First-principles data

[HSE] sinoite (disilicon dinitride oxide), missing Si atom (v_Si), charge +1, spin 1/2, about C1 symmetry (remark: the state is in doubt): net spin on all the N atoms = 0.20 electrons, net spin on all the O atoms = 0.81 electrons, net spin on all the Si atoms = -0.01 electrons
[DD-PBE0 on HSE06 geometries] beta-silicon nitride, P-for-Si substitution (P_Si), charge -2, spin 1/2, about C1 symmetry (remark: this charge is never the stable one): net spin on all the N atoms = 0.32 electrons, net spin on all the P atoms = 0.57 electrons, net spin on all the Si atoms = 0.11 electrons